CuIn₂ (Amm2, no. 38), at p = 2 GPa by MS2 → density of states within about 0.2 eV of the Fermi level 0.384 states/eV per atom
HfMoN₂ (P3m1, no. 156), -2.4% (0001) biaxial strain by DFT (PBEsol) → lattice constant a 2.868 Å, lattice constant c 17.39 Å, density 12.17 g/cm³, mean distance to the nearest neighbour 2.186 Å, shortest distance from Mo to its first shell of neighbours 2.161 Å, longest distance from Mo to its first shell of neighbours 2.172 Å
NbSnS₂Se₂ (P3m1, no. 156) by PBE+D3(BJ) → density 5.644 g/cm³, mean distance to the nearest neighbour 2.582 Å, lattice constant a 3.505 Å, lattice constant c 11.99 Å, mean distance from the Sn site to its 6 nearest neighbours 2.652 Å
half-Heusler TaFeSb (F-43m), +3% uniaxial strain along [110] by DFT (PBE) → energy relative to the unstrained cell 10.10 meV/atom, uniaxial stress, positive in tension 6.192 GPa
TiCo₂NiSi₂ (Pmc2₁, no. 26) by DFT (PBE) (remark: doubtful: it includes the strain energy of another functional's geometry) → energy of formation -0.45 eV/atom
MgO, uniaxially strained by -1.5% along [110] by PW91 → mean electron mass 0.35 m_e
YInAl₂N₄ (R3m, no. 160) by DFT (PBEsol) → density 5.985 g/cm³, mean distance to the nearest neighbour 2.184 Å, lattice constant a 3.140 Å, lattice constant c 30.59 Å, mean distance from the Al site to its 6 nearest neighbours 2.134 Å
Ag₁₀Cu₂Sn₃Sb (Pm, no. 6) by DFT (PBE) → theoretical band gap 0.00 eV